Calculated properties

According to MACE-MPA-0 (machine-learned potential), MnFePtPd in Imm2 has a G<sub>VRH</sub> of 70.93 GPa, a Hill-averaged Young's modulus of 185.3 GPa, a maximum phonon frequency at Γ (simulation cell) of 221.9 cm-1, a VRH Poisson's ratio of 0.306, a longitudinal sound velocity v<sub>l</sub> (polycrystalline) of 4.631 km s⁻¹ and a polycrystalline transverse sound velocity of 2.448 km s⁻¹. According to MACE-MPA-0 (machine-learned potential), Ti<sub>4</sub>Ni<sub>2</sub>Si<sub>3</sub>Ge in Amm2 has a B<sub>0</sub> of 162 GPa. According to r²SCAN, Fe2Co5Ni5 in C2/m (+1% biaxial strain in the (010) plane) has a density of states within about 0.4 eV of the Fermi energy of 0.814 states/eV per atom, a spin polarisation in the vicinity of the Fermi level of -67.06 % and a highest spin magnetic moment among all atomic sites of 3.006 Bohr magnetons. According to PBEsol, CuGaF<sub>4</sub> in P-43m (at 4 GPa) has a cell volume per atom of 14 Å³ per atom.